{"formula": "Li2TeCl6", "sg": "P-31m", "case": "+1.5% uniaxial strain along [1-100]", "xc": "HSE06+D3", "theoretical energy band gap [eV]": 3.55}
{"formula": "monoclinic Ba4Zn2PNAs2", "sg": "No. 6", "case": "ε_biax = -1% in the (001) plane", "xc": "r²SCAN50", "remark": "doubtful: the step to a band edge, which was taken from another method's bands, may not hold here", "theoretical energy band gap [eV]": 3.24}
{"formula": "rhombohedral Sc2SeTe2", "sg": "No. 166", "case": "ε_biax = +1.6% in the (0001) plane", "xc": "DFT (r2SCAN)", "theoretical energy band gap [eV]": 0.62}
{"formula": "monoclinic PdNb2Se6", "sg": "No. 12", "case": "ε_biax = -1% in the (100) plane", "xc": "rVV10", "theoretical energy band gap [eV]": 0.00}
{"formula": "trigonal Fe7Al2", "sg": "No. 164", "xc": "OFR2", "theoretical energy band gap [eV]": 0.00}
{"formula": "rhombohedral InGeP", "sg": "No. 160", "xc": "hybrid DFT (HSE06)", "theoretical energy band gap [eV]": 0.00}
{"formula": "orthorhombic La2FePdGe4", "sg": "No. 38", "case": "NSP calculation", "xc": "LAK", "theoretical energy band gap [eV]": 0.00}
{"formula": "tetragonal ZrRhAu", "sg": "No. 107", "xc": "PBEsol+SOC", "theoretical energy band gap [eV]": 0.00}
{"formula": "rhombohedral Cd3Al2S5Se", "sg": "No. 146", "case": "with the lattice vectors of Zn3Al2S5Se", "xc": "hybrid DFT (HSE06)", "theoretical energy band gap [eV]": 3.14}
{"formula": "monoclinic C7H8Se", "sg": "No. 4", "case": "P = 1 GPa", "xc": "DD-r²SCANH", "theoretical energy band gap [eV]": 5.45}
{"formula": "orthorhombic TiTa", "sg": "No. 59", "case": "with the lattice vectors of TiMo", "xc": "DFT (r2SCAN)", "theoretical energy band gap [eV]": 0.00}
{"formula": "tetragonal YSc2Ga2N5", "sg": "No. 139", "xc": "r²SCAN+rVV10", "theoretical energy band gap [eV]": 0.52}